| formula | space group | functional | remark | magnetic moment [μB per atom] |
|---|---|---|---|---|
| LaBi3Te6 | P2_1/m | DFT (r2SCAN) | - | 0.00 |
| Mn3MoSe6 | R-3 | DFT (r2SCAN) | - | 0.92 |
| Cu2ZnSnTe3Se | Cm | r²SCAN+rVV10 | - | 0.00 |
| Pt31IrS32 | Immm | DFT (r2SCAN) | - | 0.00 |
| Sc5SbTe4 | I4/m | DFT (r2SCAN) | - | 0.00 |
| BaMg11 | I4_1/amd | DFT (r2SCAN) | - | 0.00 |
| Mn5Fe5Si6 | Amm2 | DFT (r2SCAN) | - | 1.52 |
| Ca3MgZr4(AsO4)8 | I-42m | B3LYP | - | 0.00 |
| YNiRh2B | P4/mmm | DFT (r2SCAN) | - | 0.00 |
| tetragonal perovskite SrHfO3 | - | hybrid DFT (HSE06) | - | 0.00 |
| GaSb | - | r²SCAN+rVV10 | - | 0.00 |
| NiAs-type VP | P6_3/mmc | DFT-PBEsol | - | 0.00 |
| LiAg4In3 | P-1 | DFT (r2SCAN) | - | 0.00 |
| Ag24SeS7F8 | R3 | DFT (r2SCAN) | - | 0.00 |
| Li3LaGa2 | C2/m | r²SCAN+rVV10 | - | 0.00 |
| CdGaPS | R3m | hybrid DFT (HSE06) | - | 0.00 |
| NaSr9Fe5Mo5O30 | I-4 | r²SCAN+U | - | 0.42 |
| MnAl6 | Cmcm | DFT (r2SCAN) | - | 0.00 |
| MgPd12Cd3 | Im-3m | DFT (r2SCAN) | - | 0.00 |
| Cu3NbTe2Se2 | Cmm2 | DFT (r2SCAN) | - | 0.00 |
| Pt5CdP | P4/mmm | DFT (r2SCAN) | - | 0.00 |
| In2SnBr6 | P2_1/c | r²SCAN+rVV10 | - | 0.00 |
| ScInSe2 | R-3m | r²SCAN+rVV10 | - | 0.00 |
| Mn5Ga2Si | I4/mmm | DFT (r2SCAN) | the magnetic order is undecided | 0.84 |